Computed values

formula	theory	remark	segregation energy of the defect from the TiN lattice interior (negative = trapped at the boundary) [eV]
diffusion of the interstitial Cu along the Σ13 (320)[001] symmetric tilt grain boundary in rock-salt TiN	PBEsol	not checked against measurements	-6.90